DFT results

With GGA-PBEsol, we obtain for Cr2Zr3C2N3 (space group R3m, No. 160) a total magnetic moment per atom of 0.41 μB/atom. Calculations on Mn4MgSe2Te3 (space group I-4m2, No. 119) (alternating spin-up and spin-down (100) planes) with GGA-PBEsol yield a total magnetic moment per atom of 0.00 μB/atom.